Simulation summary

monoclinic ZrHfS$_4$ (space group C2/m), nanosheet, 3 layers thick by PBE0@PBE → computed smallest direct gap 2.633 eV
tetragonal Si$_2$CGe (space group P$\bar{4}$m2), aluminum replacing silicon (next to 4 C), x_Al = 25% by r2SCAN meta-GGA → density of states within about 0.4 eV of the Fermi level 0.127 states/eV per atom